Simulation summary

r2SCAN predicts that a zinc substitutional on tungsten in tetragonal WO3 [P4/ncc] (1/8 substitution) (remark: doubtful) has a ΔE_sub of 11.38 eV.

optB88-vdW predicts that Au4Sn2Bi3 (100) [C2/m] (slab thickness = 11.8 Å) has a work function φ of 4.36 eV.

optB88-vdW gives Sn3Ge5Se3Te5 [Pm] a theoretical energy of the lowest unoccupied state relative to the highest occupied state of 0.180 eV and a theoretical max. energy gap near EF of 0.217 eV.

HSE06 gives a neutral oxygen self-interstitial in VGa2O4 [Imma] (28-atom cell, chemical potentials of the pure elements) (remark: doubtful: it includes the strain energy of another functional's geometry) a formation energy E_f of -0.07 eV.

r²SCAN+D3(BJ)-ATM+SOC gives Cd3Zn2S3Te2 [Cm] (remark: doubtful: it includes the strain energy of another functional's geometry) a formation energy from the elements of -0.72 eV/atom.

HSE06 gives a neutral missing silicon atom (site 7 of 8) in Pt5Ni3Si8 [Pm] (32-atom cell, chemical potentials of the pure elements) (remark: doubtful: it includes the strain energy of another functional's geometry) a formation energy E_f of 1.44 eV.

HSE06 predicts that Sr2Sn3O8 (110) [C2/m] (slab thickness = 16.7 Å) has an electron affinity (EA) of 2.86 eV.

HSE06 predicts that V5W4Cr (110) [P4/mmm] (slab thickness = 4.3 Å) has a mean density of states in a window of roughly ±0.2 eV centred on EF of 1.036 states/eV per atom.

HSE06 gives Zr4IrGa (100) [I422] (slab thickness = 13.2 Å) (remark: doubtful: it includes the strain energy of another functional's geometry) a surface energy σ of 2.01 J/m².

TASK predicts that Be8Se5O3 [Cm] has a strong-absorption edge at α = 10 × 10⁴ cm⁻¹ of 5.330 eV, an optical reflectivity at a wavelength of 589 nm of 14.38 %, a 589 nm refractive index of 2.222, an absorption index k at 589 nm of 0.000, a 193 nm refractive index of 3.094 and an absorption index k at 193 nm of 0.582.

HSE06 gives the (110) surface of BaCuMnSe3 [Cmcm] (7.6 Å film) a highest spin magnetic moment among all atomic sites of 4.352 μB.

EV93 predicts that CsRb2MgBr5 [Immm] has an electron effective mass m* of 0.41 mₑ.

r2SCAN predicts that ScIn2AlN4 (100) [I-4] (slab thickness = 12.0 Å) has an electron affinity (EA) of 5.03 eV.

PET-OMAD-S (machine-learned potential) gives neutral indium on the scandium site (10-fold site) in Sc4In2O [I4/mmm] (35-atom cell, chemical potentials of the pure elements) a formation energy E_f of 0.97 eV.

MACE-MPA-0 (machine-learned potential) gives Li6TaBiO8 [Fmm2] a Hill-averaged shear modulus GH of 53.02 GPa, a Hill-averaged Young's modulus of 132.8 GPa, an ω_max(Γ) of the simulation cell of 787.2 cm-1, an energy of mixing ΔE_mix (reference states: Li3BiO4 and Li3TaO4, both in space group I-43m) of -14.68 meV per atom, a Poisson's ratio νH in the Hill approximation of 0.253 and a vL (polycrystal) of 5.321 km/s.

HSE06 predicts that CaMgN12 [F222] has a V/N of 12.3 Å³ per atom.

PET-MAD-S 1.6+D3(BJ) (machine-learned potential) gives Al5GaAsP5 [R3] a Hill-averaged shear modulus GH of 47.20 GPa, a Hill-averaged Young's modulus of 118.7 GPa, an elastic constant C11 of 150.3 GPa, an elastic constant C12 of 54.41 GPa, an elastic constant C13 of 36.81 GPa and an elastic constant C33 of 176.2 GPa.

MVS predicts that Zr substituting for Hf in Hf3Ti3GeSi2 [P31m] (1 in 9) has a mean density of states in a window of roughly ±0.4 eV centred on EF of 0.526 states/eV per atom.

r2SCAN gives MgTl2Cl4 [C2/m] a reciprocal of the direction-averaged inverse hole effective mass of 1.024 mₑ.

PBEsol gives In2AlTe4 (101) [I-42m] (slab thickness = 11.3 Å) an electron affinity (EA) of 4.63 eV.

PET-OMat-S (machine-learned potential) predicts that Hf2Ti3Si4 [P21/c] has a bulk modulus of 147 GPa.

HSEsol gives YbVO4 [I41/amd] a highest spin magnetic moment among all atomic sites of 0.954 μB.

PBEsol gives Ca2Hf3O8 [C2/m] a V/N of 13.9 Å³ per atom.

BLYP predicts that Ni substituting for Fe (9-fold site) in HfFe5B2 [Immm] (1 in 15) has a mean density of states in a window of roughly ±0.4 eV centred on EF of 0.667 states/eV per atom, a spin polarisation near the Fermi level of -23.86 %, a total spin moment ms of the cell of 26.16 μB and a highest spin magnetic moment among all atomic sites of 2.031 μB.